Simulation summary

With r2SCAN+D3(BJ), we obtain for Sc3VO4Br4 (Fmm2) (at 6 GPa) (remark: without LO-TO splitting) a highest-frequency Γ mode without LO–TO splitting of 702 cm-1.

With vdW-DF, we obtain for Ag$_{2}$CuMg$_{3}$ (P4/mmm, no. 123) a D(E) averaged from about 0.2 eV below to about 0.2 eV above E$_{F}$ of 0.317 states/eV per atom.

With PBEsol, we obtain for Al$_{3}$Hf$_{3}$IrSi$_{2}$ (P$\bar{6}$2m, no. 189) a lowest q = 0 optical phonon frequency ν$_{opt}$ (minus sign if imaginary) of 69.47 cm-1, a phonon-induced electrical resistivity parallel to the basal plane at 300 K of 109.4 μΩ-cm, a ρ$_{c}$ (phonon-limited, 300 K) of 190.6 μΩ-cm, an electron-phonon coupling strength λ of 1.103 and an electronic mean free path at T = 300 K of 2.191 nm.

Calculations on MgScCuAg3 (R3m) with r2SCAN+D3(BJ)-ATM+SOC yield an average volume per atom of 17.7 Å³/atom.

With TPSS, we obtain for GeW (P4/nmm, no. 129) a D(E) averaged from about 0.2 eV below to about 0.2 eV above E$_{F}$ of 0.199 states/eV per atom and a mean Fermi velocity ⟨v$_{F}$⟩ of 4.528 10⁵ m/s.

Calculations on BiCa$_{2}$O$_{6}$Sb (R3, no. 146) with G0W0+BSE yield a lowest direct exciton binding energy of 0.485 eV, a spectral position of the lowest-energy bright exciton of 3.578 eV and a n(589 nm) with excitonic effects of 2.240.

Calculations on Li4AgI5 (R3m) with PBE0-1/3 yield a calculated energy band gap of 5.01 eV.

Calculations on S$_{2}$SeZn$_{3}$ (R3m, no. 160) with PBEsol yield a lowest q = 0 optical phonon frequency ν$_{opt}$ (minus sign if imaginary) of 54.13 cm-1, a ⟨ε$_{∞}$⟩ of 6.460, a n$_{∞}$ (orientational average) of 2.542 and a birefringence Δn (n$_{e}$ − n$_{o}$) of 0.009.

Calculations on BiHf$_{2}$ (I4/mmm, no. 139) with HSE06 yield a lowest q = 0 optical phonon frequency ν$_{opt}$ (minus sign if imaginary) of 53.30 cm-1.

With r2SCAN+rVV10, we obtain for BrClH$_{2}$Na$_{4}$O$_{2}$ (Pm, no. 6) (-3% uniaxial strain along [010], other dimensions held) a calculated direct band gap of 4.114 eV.

With LDA, we obtain for cubic Na$_{3}$Sb (+0.75% biaxial strain in the (001) plane) a calculated energy band gap of 0.60 eV. In the lab, Na3Sb (hexagonal, P63/mmc) shows a band gap of 1.1 eV (n-type photocathode).

With SCAN, we obtain for ordered HfSi$_{0.5}$Ge$_{0.5}$ (Pmn2$_{1}$, no. 31) (remark: doubtful: it includes the strain energy of another functional's geometry) an E$_{f}$ of -0.75 eV per atom.

With PBEsol, we obtain for As$_{3}$CsMg$_{4}$ (P4/mmm, no. 123) an average volume per atom of 26.4 Å³/atom.

With PBEsol, we obtain for As$_{2}$MgSn$_{2}$ (Cmc2$_{1}$, no. 36) an E$_{f}$ of -0.14 eV per atom.

Calculations on ordered In$_{0.5}$Ga$_{0.5}$AlO$_{3}$ (R$\bar{3}$, no. 148) (+1% uniaxial strain along [0001]) with LDA yield a calculated direct band gap of 3.309 eV.

With LDA, we obtain for AlGaAs2O8 (I-4m2) a ⟨ε$_{∞}$⟩ of 4.016, a n$_{∞}$ (orientational average) of 2.004 and a birefringence Δn (n$_{e}$ − n$_{o}$) of 0.170.

With r²SCAN, we obtain for H$_{4}$La$_{4}$S$_{2}$SeTe (C2/m, no. 12) (+0.8% biaxial strain in the (001) plane) an average volume per atom of 20.0 Å³/atom.

With LDA, we obtain for AuC$_{2}$Hf$_{4}$Si (P$\bar{6}$m2, no. 187) (on the lattice of Ta4AuSiC2) a D(E) averaged from about 0.2 eV below to about 0.2 eV above E$_{F}$ of 0.407 states/eV per atom.

Calculations on Ba$_{2}$BiO$_{6}$Os (R$\bar{3}$, no. 148) (-0.75% uniaxial strain along [1-100]) with r²SCAN (remark: not the ground state) yield a net magnetic moment μ of 0.30 Bohr magnetons per atom.

With PET-OMat-S (machine-learned potential), we obtain for CaMg3Te4 (P-43m) a G$_{H}$ of 7.73 GPa, a Young's modulus (Voigt–Reuss–Hill average) of 21.42 GPa, a highest zone-center phonon frequency of the computed cell of 256.4 cm-1, an alloy formation enthalpy from the F$\bar{4}$3m parent compounds MgTe and CaTe of 19.40 meV atom⁻¹, a ν (Hill average) of 0.386 and a longitudinal acoustic velocity (polycrystalline average) of 3.448 km/s.

With PBEsol, we obtain for GaPd$_{5}$Zr (P4/mmm, no. 123) a lowest q = 0 optical phonon frequency ν$_{opt}$ (minus sign if imaginary) of 107.8 cm-1, a phonon-induced electrical resistivity parallel to the basal plane at 300 K of 5.782 μΩ-cm, a ρ$_{c}$ (phonon-limited, 300 K) of 8.224 μΩ-cm, an electron-phonon coupling strength λ of 0.085 and an electronic mean free path at T = 300 K of 40.41 nm.

With optB88-vdW, we obtain for GeNbPd (P$\bar{6}$2m, no. 189) an E$_{f}$ of -0.36 eV per atom.

Calculations on Bi$_{3}$O$_{4}$Se$_{2}$Y (Amm2, no. 38) (-0.5% biaxial strain in the (001) plane) with PET-MAD-S 1.6 (machine-learned potential) yield an average volume per atom of 18.3 Å³/atom.

Calculations on CuHfSn (P$\bar{6}$m2, no. 187) with HSE06 yield an average volume per atom of 18.5 Å³/atom.

Calculations on In$_{2}$O$_{3}$ (C2/m, no. 12) (on the lattice of Sc2O3) with r2SCAN+D3(BJ) yield a calculated direct band gap of 1.992 eV. Measurements on unstrained In2O3 (bixbyite, Ia-3) find a band gap of 2.9 eV (direct).

With r²SCAN, we obtain for ordered AlP$_{0.5}$As$_{0.25}$Sb$_{0.25}$ (Amm2, no. 38) (+1.5% biaxial strain in the (001) plane) (remark: without LO-TO splitting) a highest-frequency Γ mode without LO–TO splitting of 406 cm-1.

With PET-OMat-S (machine-learned potential), we obtain for Mg2AgAl (P63/mmc) (remark: without LO-TO splitting) a highest-frequency Γ mode without LO–TO splitting of 281 cm-1.

With AM05, we obtain for TiSi3C4 (R3m) a harmonic mean of the directional hole effective masses of 0.740 m0.

With HSE06, we obtain for Pb$_{6}$SSe$_{5}$ (C2/m, no. 12) (+0.5% biaxial strain in the (100) plane) a longest Se bond length in the first coordination shell of 3.134 Å and a (100) out-of-plane strain of -0.510 %.

Calculations on fluorite-type H$_{2}$La (Fm$\bar{3}$m, no. 225) (+2% biaxial strain in the (110) plane) with HSE06 yield a D(E) averaged from about 0.2 eV below to about 0.2 eV above E$_{F}$ of 0.252 states/eV per atom, a mean Fermi velocity ⟨v$_{F}$⟩ of 6.445 10⁵ m/s, a strain energy of 5.187 meV atom⁻¹ and an average in-plane normal stress (+ tensile, − compressive) of 2.716 GPa.

Calculations on Cu$_{3}$Nb$_{2}$ (Immm, no. 71) with PBEsol yield a calculated energy band gap of 0.00 eV.

Calculations on Hf2TiTe6 (P-3m1) with optB88-vdW (remark: doubtful: it includes the strain energy of another functional's geometry) yield an E$_{f}$ of -0.79 eV per atom.